{"formula": "HgBr2", "case": "sheet", "xc": "HSE06@PBE", "calculated lowest direct bandgap [eV]": 3.280}
{"formula": "Ruddlesden-Popper Sr3Fe2O6", "case": "(110) in-plane biaxial strain of +1.2%", "xc": "PET-OMat-S (machine-learned potential)", "E_strained − E_unstrained [meV/atom]": 3.009, "average in-plane normal stress (+ tensile, − compressive) [GPa]": 2.711}
{"formula": "KNaLi2Se2", "sg": "P4mm", "case": "-2% biaxial strain in the (001) plane", "xc": "PBE0@PBE", "calculated energy band gap [eV]": 3.7}
{"formula": "Fe2PtNi", "sg": "Pmm2", "xc": "r2SCAN", "remark": "doubtful: it includes the strain energy of another functional's geometry", "E_form [eV atom⁻¹]": -0.2}